formula, symmetry, functional, ΔEf [eV atom⁻¹]
YCoRh, Imma, r²SCAN, -0.49
V3NiP2, Pm, r²SCAN, -0.84
monoclinic Ca₂Mg₂Bi₃, C2/m, r2SCAN+rVV10, -0.74
tetragonal Mg₂Pd₅Au, I4/mmm, r²SCAN, -0.49